Calculated properties

With TASK on r²SCAN+rVV10 geometries, we obtain for a shorted capacitor of polar (Pca21) Hf0.5Zr0.5O2 (001) between W(110) electrodes (8 cation planes thick, ordered alloy, bcc W strained to fit the film, abrupt single-domain model, polarization counted from cubic fluorite, with 1/2 O removed and 1/2 N added for each outermost cation at its top interface, polarized toward the top interface) (remark: the same calculation in HSE06 missed its lab check) an n-type Schottky barrier with polarisation pointing away from the interface of 1.82 eV, an electron SBH at the interface on the head side of the polarization vector of 1.53 eV, a hole Schottky barrier height with polarization pointing away from the interface of 3.53 eV and a hole Schottky barrier height with polarization pointing toward the interface of 3.82 eV.